{"formula": "ordered Ga0.8Al0.2N", "sg": "I-4", "xc": "r²SCAN", "E_form [eV/atom]": -0.84}
{"formula": "MgScCu4", "sg": "F-43m", "case": "-1% uniaxial strain along [111]", "xc": "r²SCAN", "density of states within about 0.2 eV of the Fermi energy [states/eV per atom]": 0.488, "strain-induced change in total energy [meV/atom]": 0.854, "σ (uniaxial, tension positive) [GPa]": -1.881}